First-principles data

* reaction Co(iPr-dad)2* → Co(iPr-dad)* + iPr-dad* on Si-terminated CoSi2(111) precovered with 4.0 I per nm², 1.49 nm² cell, iPr-dad: 1,4-diisopropyl-1,4-diazabutadiene: RPBE//rev-vdW-DF2 (remark: the path may rise further; only an estimate, as no saddle converged) saddle-point energy with respect to the gaseous reactant 3.45 eV
* the reaction TiI4* → TiI3* + I* on Si-terminated C54-TiSi2(111) precovered with 10.3 Cl per nm², 1.36 nm² cell: RPBE//rev-vdW-DF2 (remark: the layer has a lower arrangement that the search missed; the surface itself rearranges; counts from the reactant's rearranged layer; the top may be too high, as its layer is in a higher form than the reactant's; may include a further rebuilding of the surface) saddle-point energy with respect to the gaseous reactant 2.12 eV
* reaction Ru(PhEt)(chd)* → Ru(cyclo[C(CHCH3)CHCHCHCHCH])(chd)* + H* on Ru(0001) precovered with 7.5 NH per nm², 1.59 nm² cell, PhEt: ethylbenzene, chd: 1,3-cyclohexadiene: RPBE//rev-vdW-DF2 (remark: any barrier to entering the layer is left out) saddle-point energy with respect to the gaseous reactant 2.52 eV
* HCOOH(a) → COOH(a) + H(a) on the Mo(110) surface with a preadsorbed oxygen density of 10.7 atoms/nm², 1.12 nm² cell: r2SCAN+rVV10//rev-vdW-DF2 (remark: the same calculation in rev-vdW-DF2 missed its lab check on clean surfaces' barriers; the layer has a lower arrangement that the search missed; the barrier may be far too high, as the path may not begin at the reactant's lowest pose; counts from the reactant's rearranged layer; the top may be too high, as its layer is in a higher form than the reactant's; any barrier to entering the layer is left out) saddle-point energy with respect to the gaseous reactant -0.62 eV
* surface reaction Rh(CH$_{2}$CHCH$_{2}$)$_{3}$(ads) → Rh(CH$_{2}$CHCH$_{2}$)$_{2}$(ads) + CH$_{2}$CHCH$_{2}$(ads) on NH-covered Rh(111) (3.8 NH per nm²), 1.57 nm² cell: rev-vdW-DF2 (remark: this method missed its lab check on clean surfaces' barriers; any barrier to entering the layer is left out; only an estimate, as no saddle converged) saddle-point energy with respect to the gaseous reactant -0.53 eV
* the reaction SiF3CH3* → CH3* + SiF3* on Si-terminated PtSi(011) (axes b < a < c): RPBE//rev-vdW-DF2 saddle-point energy with respect to the gaseous reactant 2.10 eV
* reaction C2H6* → C2H5* + H* on Si-terminated ZrSi2(021) (axes c < a < b): RPBE//rev-vdW-DF2 (remark: the barrier may be too low, as DFT didn't follow the whole path) saddle-point energy with respect to the gaseous reactant 1.65 eV
* the reaction Si3H8* → SiH3SiHSiH3* + H* on Si-terminated TiSi(210) (axes b < c < a): r2SCAN+rVV10//rev-vdW-DF2 (remark: the same calculation in rev-vdW-DF2 missed its lab check; it probably has a faster way to split) saddle-point energy with respect to the gaseous reactant -1.84 eV
* reaction Si2Cl6* → 2 SiCl3* on Ni-terminated δ-Ni2Si(100) (axes b < a < c): RPBE//rev-vdW-DF2 (remark: only an estimate, as no saddle converged) saddle-point energy with respect to the gaseous reactant 0.84 eV
* reaction Ir(MeCp)(chd)* → Ir(cyclo[C(CH2)CHCHCHCH])(chd)* + H* on Ir(111) precovered with 1.2 (MeCp) per nm², 1.61 nm² cell, chd: 1,3-cyclohexadiene: rev-vdW-DF2 (remark: this method missed its lab check on clean surfaces' barriers; any barrier to entering the layer is left out) saddle-point energy with respect to the gaseous reactant -0.16 eV
* dissociation of adsorbed SiBr$_{3}$I into SiBr$_{2}$I* and Br* on Si-terminated t-MoSi$_{2}$(112) (tetragonal): RPBE//rev-vdW-DF2 (remark: the top lies below the separated reactants or products) saddle-point energy with respect to the gaseous reactant 0.17 eV
* AlF$_{2}$I(ads) → AlF$_{2}$(ads) + I(ads) on IrAl(110) with mixed Al/Ir termination: rev-vdW-DF2 (remark: this method missed its lab check; DFT didn't follow the whole path) saddle-point energy with respect to the gaseous reactant -2.60 eV
* reaction AlH3(N(CH3)3)* → AlH3* + N(CH3)3* on Al-terminated θ-CuAl2(001) precovered with 21.9 Cu per nm², 1.46 nm² cell: optB88-vdW//rev-vdW-DF2 (remark: the same calculation in rev-vdW-DF2 missed its lab check on clean surfaces' barriers; the layer has a lower arrangement that the search missed; the barrier may be far too high, as the path may not begin at the reactant's lowest pose; the surface itself rearranges; counts from the reactant's rearranged layer; the top may be too high, as its layer is in a higher form than the reactant's; the layer is metastable) saddle-point energy with respect to the gaseous reactant -0.97 eV, coverage-induced shift of the transition-state energy from its clean-surface value, both relative to the gas phase -0.06 eV
* SiH$_{2}$Cl$_{2}$(ads) → SiHCl$_{2}$(ads) + H(ads) on Ti$_{5}$Si$_{3}$(0001) with mixed Si/Ti termination: r2SCAN+rVV10//rev-vdW-DF2 (remark: the same calculation in rev-vdW-DF2 missed its lab check; the saddle has no imaginary mode on a rigid slab; run without spin, with rev-vdW-DF2's change with spin added; the program warned about an electronic state; it probably has a faster way to split) saddle-point energy with respect to the gaseous reactant -2.39 eV
* reaction Ru(acac)2(CO)2* → Ru(acac)2(CO)* + CO* on Al-terminated RuAl(100) precovered with 1.9 acac per nm², 1.61 nm² cell, acac: acetylacetonate: rev-vdW-DF2 (remark: this method missed its lab check on clean surfaces' barriers; the barrier may be too high, as the path starts above the reactants' lowest state; the saddle has no imaginary mode on a rigid slab; any barrier to entering the layer is left out) saddle-point energy with respect to the gaseous reactant -1.79 eV
* the reaction SiF3CH3* → CH3* + SiF3* on Ni/Si-terminated NiSi(111): RPBE//rev-vdW-DF2 saddle-point energy with respect to the gaseous reactant 2.01 eV
* reaction AlH3(N(CH3)3)* → AlH3* + N(CH3)3* on Al/Ni-terminated NiAl(110) precovered with 22.4 Ni per nm², 0.94 nm² cell: optB88-vdW//rev-vdW-DF2 (remark: the same calculation in rev-vdW-DF2 missed its lab check on clean surfaces' barriers; the barrier may be far too high, as the path may not begin at the reactant's lowest pose; only an estimate, as no saddle converged) saddle-point energy with respect to the gaseous reactant -1.98 eV